r2SCAN+rVV10 predicts that Rb2MgCdI6 (Fm-3m) has a heat of formation of -1.20 eV/atom.
r2SCAN+rVV10 gives Y2PbC (P63/mmc) a heat of formation of -0.67 eV/atom.
r2SCAN predicts that Mg2Cu3Zn (R-3m) has a heat of formation of -0.18 eV/atom.
r2SCAN+rVV10 predicts that tetragonal Cs2AgBiBr6 has a heat of formation of -1.30 eV/atom.
r2SCAN+rVV10 gives Pb2GeCl6 (P21/c) a heat of formation of -1.27 eV/atom.
r2SCAN+rVV10 gives ZrOSe (Pnma) a heat of formation of -2.65 eV/atom.
r2SCAN gives MgCrHf2N4 (I-4m2) a heat of formation of -1.51 eV/atom.
r2SCAN predicts that CuThNSe (P4/nmm) has a heat of formation of -1.45 eV/atom.
r2SCAN predicts that Cs5AgCl4 (P4/mmm) has a heat of formation of -1.77 eV/atom.
PBE predicts that Au3InBi2 (P3m1) has a heat of formation of -0.09 eV/atom.
r2SCAN predicts that CsF (P63/mmc) has a heat of formation of -2.82 eV/atom. When CsF (B1, Fm-3m) is measured, the formation enthalpy is -530.8 kJ/mol (298 K).
r2SCAN+rVV10 gives Tl2CdTe2 (Cmc21) a heat of formation of -0.38 eV/atom.
r2SCAN+rVV10 gives Rb3AuSn4 (Imm2) a heat of formation of -0.35 eV/atom.
r2SCAN gives PbMgF6 (R-3) a heat of formation of -2.76 eV/atom.
r2SCAN gives Sr3Cu3ZnH (R3m) a heat of formation of -0.15 eV/atom.
r2SCAN+D4 predicts that GaBr3 (P63/mmc) has a heat of formation of -0.64 eV/atom. When GaBr3 (phase not stated) is measured, the formation enthalpy is -92.4 kcal/mol (298 K).